Computed values

crystal; symmetry; theory; remark; formation enthalpy [eV atom⁻¹]
Al2 S2 Se1; P-3m1; RPBE; doubtful: it includes the strain energy of another functional's geometry; -0.7
Mn1 Ni3; Pmmm; WC; doubtful: it includes the strain energy of another functional's geometry; 0.0
LaNi2SnGe; I4mm; PBE; -; -0.6
Ti2IrNiSi2; P21/m; WC; doubtful: it includes the strain energy of another functional's geometry; -0.9
Al1 As3 Ga2; P3m1; r2SCAN; doubtful: it includes the strain energy of another functional's geometry; -0.5
Au3 Co3 Sn2; R-3m; PET-OMat-S (machine-learned potential); doubtful: it relaxed to a cell whose proportions differ from the given one's by over 8%; 0.1
Al1 Ga1 In1 Sc1 Se6; R3; SevenNet-0 (machine-learned potential); -; -0.8
Y2ScInN4; R3m; MACE-MPA-0+D3(BJ) (machine-learned potential); -; -1.4
ordered Sn0.5Si0.5S0.5Se1.5; P3m1; r2SCAN+rVV10; doubtful: it includes the strain energy of another functional's geometry; -0.4
Cu1 Ni5 Sn6; P-3m1; SevenNet-l3i5 (machine-learned potential); -; -0.2
Al1 In1 O3; R-3c; SevenNet-l3i5 (machine-learned potential); -; -2.2
Ag1 Cd2 Fe1 O4; P2/m; PBEsol; -; -0.8